Calculated properties

- MoSe2 [Pa-3]: BLYP electronic density of states near the Fermi level (within about 0.4 eV) 0.612 states/eV per atom, spin polarization P close to the Fermi level -11.55 %, highest spin magnetic moment among all atomic sites 1.764 μ_B
- TiAu2K2Se4 [C222]: TASK threshold energy for strong absorption (10 per micrometer) 2.379 eV, optical reflectivity at a wavelength of 589 nm 23.83 %, index of refraction n for 589 nm light 2.904, 589 nm extinction coefficient 0.094, index of refraction n for 193 nm light 1.876, 193 nm extinction coefficient 0.715
- Al2Zr6PN [C2/m]: PET-OMat-S (machine-learned potential) K_0 113 GPa
- SnReS4 [P3m1]: r2SCAN+rVV10 electronic density of states near the Fermi level (within about 0.2 eV) 0.283 states/eV per atom, polycrystalline shear modulus in the Voigt-Reuss-Hill approximation 23.41 GPa, Young's modulus (Voigt–Reuss–Hill average) 60.59 GPa, Poisson's ratio (Hill) 0.294
- Cr2HgO4 [I41/amd], -3% biaxial strain in the (100) plane, other dimensions held: DFT-PBEsol net spin moment 0.00 μB per atom
- Ba2VO3H [Immm]: DFT-HSE06 computed band gap 2.97 eV
- Ni4RhFe [Amm2], +1% biaxial strain in the (001) plane: PET-OMat-S (machine-learned potential) mean atomic volume 11.7 Å3/atom
- BiTi7 [I4/mmm], +3% biaxial strain in the (110) plane, other dimensions held: DFT-PBEsol (remark: doubtful: the average over energy may be far from the value at the Fermi level itself, and can even change the other way) electronic density of states near the Fermi level (within about 0.2 eV) 1.376 states/eV per atom